crystal; symmetry; case; theory; remark; result
baddeleyite (zirconium(IV) oxide); -; Pt substituting for Zr (PtZr), charge -3, spin 1/2, about C1 symmetry, nucleus: Pt with 4 O at 2.02 to 2.33 Å and 1 Zr at 2.79 Å, part of the defect and with the most spin; DFT-HSE06; "transition-metal guests' couplings missed their lab check; this charge is never the stable one; much of the isotropic part may be the PAW potential's error; the orbital term is left out, and may be large"; "smallest-magnitude principal value of the ¹⁹⁵Pt hyperfine tensor 649 MHz; ¹⁹⁵Pt principal hyperfine coupling constant (second largest in magnitude) 1270 MHz; principal component of A(¹⁹⁵Pt) with the largest absolute value 1391 MHz; core-polarization contribution to the isotropic ¹⁹⁵Pt hyperfine coupling -1236 MHz"
fluorinated (-111) facet of m-ZrO2 carrying 18.0 F per square nanometre; -; "reaction Zr* + 4 F* + CO(g) → Zr vacancy + ZrF4(CO)(g) at a top Zr atom (originally bonded to 6 F; already out on the surface, 6.4 Å from its lattice site), rebuilt surface, 1.33 nm² simulation cell"; ωB97M-V//r²SCAN+rVV10; "not checked against measurements; the surface has many rebuilt forms, and lower ones may exist; the surface is metastable, as it has a lower form"; energy change of the overall reaction per etched atom 2.24 eV
gaseous ZnMe(NHtBu); -; name: (tert-butylamido)(methyl)zinc; G0W0@ωB97X-D3(BJ)//ωB97X-D3(BJ); not checked against measurements; "binding energy of occupied level 2 counted down from the HOMO, degenerate levels counted once 10.2 eV; binding energy of occupied level 3 counted down from the HOMO, degenerate levels counted once 11.4 eV; binding energy of occupied level 4 counted down from the HOMO, degenerate levels counted once 11.9 eV; binding energy of occupied level 5 counted down from the HOMO, degenerate levels counted once 12.1 eV; binding energy of occupied level 6 counted down from the HOMO, degenerate levels counted once 12.9 eV; binding energy of occupied level 7 counted down from the HOMO, degenerate levels counted once 13.0 eV"
decomposition of surface-bound CH3OH to surface-bound CH3O and H on Ru(10-15) with 5.9 coadsorbed C2H5 per nm²; -; 1.35 nm² surface supercell; rev-vdW-DF2; "this method missed its lab check on clean surfaces' barriers; the layer has a lower arrangement that the search missed; the search may have missed a lower arrangement of the layer; any barrier to entering the layer is left out"; transition-state energy relative to the gas-phase reactant 0.12 eV
TS2 for Si–Ge bond cleavage in Si(GeH3)(OH)2-GeH3 (SiGe cluster model) by aqueous HF2⁻; -; "4 further explicit waters, etchant at 1 mol/L, associative path; at this point: Si-Ge breaks"; ωB97M-V/SMD//B3LYP-D4; -; "Wiberg bond order (WBO) of the silicon–germanium bond to the leaving group 0.35; partial charge on the central Si from IAO population analysis 1.48 e; IAO atomic charge on the departing Ge atom -0.28 e"
interstitial O near the interface of amorphous HfO2 on monolayer MoS2; -; 0.2 Å into the monolayer MoS2 from interface 2, bonded to 1 Hf + 1 S at charge 0, bonded to 1 H + 2 Hf at charge -2; r²SCAN+rVV10; "one site in one model; a metastable level in HSE06; the defect moves or rebonds away from this site; its depth differs with its charge; the same calculation in HSE06 missed its lab check"; trap energy above the valence band of 1L MoS2, -1/-2 transition 1.09 eV
4H-SiC (0001) bearing a single OH on each uppermost Si atom; -; ordered monolayer of the aminosilane C16H21NSi (O-H* + R-SiMe2(NMe2) → O-SiMe2R* + HNMe2, R = biphenyl-4-yl); r²SCAN+rVV10 on rev-vdW-DF2 geometries; "not checked against measurements; on the hexagonally stacked one of this polytype's two terraces; a small difference, which magnifies errors; at one density or more, the reference surface relaxed to a lower form"; ΔE_rxn per additional molecule for a coverage change from 2.04 to 2.44 nm⁻² (exothermic if negative) 1.2 eV
amorphous gallium-zinc oxide (1:2 Ga:Zn); -; "O atom (bonded to 2 Ga and 1 Zn; 3.73 Å from the defect) at an O vacancy holding two H (charge 0; as two H on metals; the missing O was bonded to 4 Zn; nearest metals Zn at 1.6 Å, Zn at 1.8 Å, Zn at 2.3 Å, Zn at 2.6 Å and Zn at 3.4 Å)"; HSE06 on r²SCAN geometries; "such values missed their lab check; a learned potential made the glass"; C_Q (e²qQ/h) of ¹⁷O 4.98 MHz
Si2Cl6 decomposition (Si2Cl6* → 2 SiCl3*) on Si-terminated tetragonal MoSi2(112) predosed with 12.1 F per nm²; -; 1.24 nm² surface supercell; harmonic transition-state theory on r²SCAN+rVV10//rev-vdW-DF2; "the same calculation in rev-vdW-DF2 missed its lab check on clean surfaces' barriers; the surface itself rearranges; may include a further rebuilding of the surface; only an estimate, as no saddle converged; may be too fast, as any rise to the separated fragments isn't counted"; "log10 k_fwd (s⁻¹) at 200 °C -18.4; log10 k_fwd (s⁻¹) at 300 °C -12.7; log10 k_fwd (s⁻¹) at 400 °C -8.8; log10(s_r) at 300 °C, with s_r the reactive sticking coefficient without blocking by the layer -24.1"
oxidation of the Si-Si bond in the silicon cluster model SiH2(OH)-SiH3 by aqueous H2O2/HCl; -; +3 explicit H2O, [preassociated etchant] = 1 M, stepwise oxidation; ωB97M-V/SMD//B3LYP-D4; this method missed its lab check; ΔE_elec of the product complex vs. separated reactants -585.7 kJ mol⁻¹
regular Al-O bond near the a-Al2O3/a-SiO2 interface; -; 0.6 Å into the amorphous Al2O3 from interface 1, total charge 0, reaction: among the atoms of Al-O + HF, a step that breaks Al-O, Al-O, Al-F and O-H and forms Al-F, Al-F, O-H and O-H; HSE06 + transition-state theory with a kT/h prefactor; "one path at one site in one model; a more direct path may be much lower; not checked against measurements"; "base-10 logarithm of the zero-point-corrected forward rate in s⁻¹ at 125 °C -19.1; base-10 logarithm of the zero-point-corrected forward rate in s⁻¹ at 400 °C -5.8; log10(k_rev/s⁻¹) with zero-point energy correction at 125 °C -15.7; log10(k_rev/s⁻¹) with zero-point energy correction at 400 °C -3.8"
TaAs; I41md; free-standing 0.59 nm thick (001) film, 4 atomic layers, unlike faces with the top one Ta-terminated, with 8.4 H atoms/nm² adsorbed in an ordered layer on the top face, 300 K, current along the less conductive in-plane <100> axis; PBEsol on rescaled r²SCAN geometries; "not checked against measurements; functionals differ widely on its moments"; "Sharvin conductance per unit width 3.12 G₀/nm; ballistic electrical conductance divided by cross-section area 0.415 ×10¹⁵ S/m²; conductance per unit cross section relative to bulk in the ballistic limit 10.2; conductivity ratio σ/σ_bulk assuming equal, constant relaxation times 4.62; fraction of the ballistic conductance carried by the more conductive spin channel 56 %; ballistic conductance relative to the clean film along the same crystal direction 0.900"
(0001)-oriented β-Si3N4 with 6.0 NH2 and 6.0 NH surface species per nm²; -; "band of the antisymmetric Si-N stretch of NH bonded to two Si (the lower in wavenumber of 2 such; one mode per cell) at the reacting site after the step N-H* + Si(nPr)Cl3 → N-Si(nPr)Cl2* + HCl, 1.5 nm² supercell"; r²SCAN+rVV10; "not checked against measurements; the product may have lower forms; less sure, as it couples to atoms that were held"; per-cell infrared absorption intensity for light polarized normal to the surface 1.5 km/mol
alpha-quartz silicon(IV) oxide; -; Sn–S complex (SnSi–SO), charge +1, spin 1/2, about C1 symmetry, nucleus: O with 2 Si at 1.61 to 1.62 Å, 2.99 Å from the atom with the most spin; DFT-HSE06; -; "¹⁷O A_iso -5.68 MHz; ¹⁷O dipolar hyperfine coupling T (A∥ = a_iso + 2T) -2.64 MHz; quadrupolar coupling constant χ of oxygen-17 -5.41 MHz; asymmetry parameter η 0.21; Voronoi spin population of the atom 0.015 electrons; s contribution to the site's PAW-sphere spin magnetisation 0.001 electrons"
Si2N2O (disilicon dinitride oxide); Cmc2_1, No. 36; Cr substituting for Si (CrSi), charge -2, spin 2, about C1 symmetry, nucleus: Cr with 1 O at 1.90 Å and 3 N at 1.97 to 2.10 Å, part of the defect and with the most spin; DFT-HSE06; -; "Voronoi spin population of the atom 3.615 electrons; s contribution to the site's PAW-sphere spin magnetisation 0.035 electrons; p contribution to the site's PAW-sphere spin magnetisation 0.052 electrons; atomic d spin population ρ_d (PAW sphere) 3.452 electrons"
diffusion of the pair of substitutional Ti and a vacancy on Si sites along the (211) twin boundary in C11b WSi2; -; -; DFT-PBEsol; not checked against measurements; "migration barrier along [1-20] 3.00 eV; migration barrier along [21-5] 3.32 eV; migration barrier along the easiest direction, referenced to bulk 1.76 eV"
PtSi (platinum monosilicide); Pnma, No. 62; isolated [100] nanowire with a diameter of 0.98 nm, made, 28 atoms per unit cell, composition Pt14Si14; PBEsol on rescaled r²SCAN geometries; "not checked against measurements; partly reconstructed from the ideal cut"; "formation energy per atom relative to the parent bulk crystal at 0 K 0.611 eV per atom; (E − E_bulk)/A at 0 K (A the nominal surface area) 1.60 J/m^2"
Ti45Al30N25 as a non-crystalline solid; -; melt-quenched, static structure; PBEsol + Kubo-Greenwood; "the same calculation in r2SCAN missed its lab check on glasses; a learned potential made the glass"; residual resistivity ρ_0 211 μΩ·cm
Mo(110) (clean); -; band of the antisymmetric C-H stretch of CH3 bonded to three Mo (one mode per cell) at the reacting site before the step Me* → CH2* + H* (earlier: Me is adsorbed alone), 1.1 nm² supercell; r²SCAN+rVV10; such values missed their lab check in r2SCAN+rVV10; "harmonic vibrational frequency 2767 cm⁻¹; Morse estimate of the anharmonic vibrational wave number 2614 cm⁻¹; harmonic wavenumber with deuterium substituted for hydrogen 2040 cm⁻¹"
short-circuited Mo(110)/Hf0.5Zr0.5O2(001)/Mo(110) capacitor with a polar Pca2_1 film; -; 8 cation planes thick, ordered alloy, bcc Mo strained to fit the film, abrupt single-domain model, polarization counted from cubic fluorite, with Ti in place of all the outermost cations at its top interface, at the top electrode; r²SCAN+rVV10; "this method missed its lab check; includes any change in the interface's bonding"; "n-type Schottky barrier for P away from the electrode relative to P toward it -0.99 eV; effective screening length of the electrodes -0.074 angstrom"
Ge(100)-(2×1) with 0.5 ML SH and 0.5 ML H (one of each on every dimer, SH all on one side of the row); -; "band of the antisymmetric C-H stretch of CH3 bonded to N (the lower in wavenumber of 2 such; 9 modes per cell) at the reacting site after the step S-H* + Hf(NMe2)4 → S-Hf(NMe2)3* + HNMe2, 1.3 nm² supercell"; r²SCAN+rVV10; "not checked against measurements; the product may have lower forms"; per-cell infrared absorption intensity for light polarized normal to the surface 130 km/mol
alpha-aluminum(III) oxide; R-3c, No. 167; C substituting for Al (CAl), total spin moment of 0 μB in the +1 charge state and 1 μB in the 0 charge state; DFT-HSE06; such values missed their lab check; "luminescence band width at 0 K for capture of an electron by the defect with charge +1 0.79 eV; PL band width W(0 K) for hole capture by the 0 state 0.96 eV"
anatase TiO2; I41/amd; Ni migration by the interstitial mechanism, path: the lowest for long-range travel, charge +2; DFT-PBEsol; "a rival form or path lies close; not checked against measurements"; activation volume for migration (positive when the barrier increases with pressure) 1.4 Å^3
amorphous gallium-zinc oxide (1:5 Ga:Zn); -; O atom (neighbours Zn at 1.93 Å (which has 4 O), Zn at 1.96 Å (4 O), Zn at 2.06 Å (5 O), Zn at 2.07 Å (5 O)), defect-free, melt-quenched sample 2, broadened by 1 eV, energy scale aligned to the experimental peak of ZnO; r²SCAN with a full core hole; "not checked against measurements; a learned potential made the glass"; "oxygen K-edge photoabsorption cross section at peak 1 of 4 0.83 Mb; O K-edge absorption cross section at the 2nd of 4 peaks 0.88 Mb; O K-edge XANES peak cross-section (peak 3 of 4) 0.53 Mb; O K-edge XAS intensity at the top of peak 4 of 4 (as a cross section) 0.69 Mb"